With r2SCAN+rVV10, we obtain for bare m-HfO2(001) + 0.9 HCl(ads)/nm² in a rearranged geometry (in-plane supercell area: 1.05 nm2) (remark: from a provisional projection) a mean Cl-Hf ICOHP for added chlorine bonded to 2 Hf of -3.16 eV and an average Cl–Hf ICOBI of added Cl atoms coordinated to 2 Hf of 0.46.